Simulation summary

Formula & Theory & Remark & Zone-center LO phonon frequency [cm⁻¹] \\
\hline
rocksalt NbC & r²SCAN+D3 & the same as its TO mode, since it is a metal in this method & 522 \\